r²SCAN+D3(BJ)-ATM run on Ba2Pd4SbS7 [P1, no. 1], middle impurity pair (remark: doubtful: the reference from which the result counts may be unsound) finished: pair interaction energy E_int (negative values indicate attraction) = -0.616 eV
HISS run on Pt4LiCu11 [Pmmm, no. 47], middle impurity pair (remark: doubtful: it includes the strain energy of another functional's geometry) finished: pair interaction energy E_int (negative values indicate attraction) = 0.059 eV
HSE06 run on Ag10Au2AlSn3 [P4mm, no. 99], middle impurity pair (remark: doubtful: it includes the strain energy of another functional's geometry) finished: pair interaction energy E_int (negative values indicate attraction) = 0.143 eV
HISS run on InAg8Te6 [P1], close pair (remark: doubtful: it includes the strain energy of another functional's geometry) finished: pair interaction energy E_int (negative values indicate attraction) = -0.540 eV
mBEEF run on LaZr7Si4 [Imma, no. 74], far configuration (remark: doubtful: it includes the strain energy of another functional's geometry) finished: pair interaction energy E_int (negative values indicate attraction) = -0.118 eV
HSE06 run on Rb2Sr4Bi2O9F [P1], close pair (remark: doubtful: it includes the strain energy of another functional's geometry) finished: pair interaction energy E_int (negative values indicate attraction) = -2.625 eV
GFN1-xTB (tight binding) run on ZrRu17 [P-6m2, no. 187], far configuration finished: pair interaction energy E_int (negative values indicate attraction) = -0.403 eV
PET-OMat-S (machine-learned potential) run on Ta3W3S6SbTe5 [Cm, no. 8], middle impurity pair (remark: doubtful: it includes the strain energy of another functional's geometry) finished: pair interaction energy E_int (negative values indicate attraction) = -0.353 eV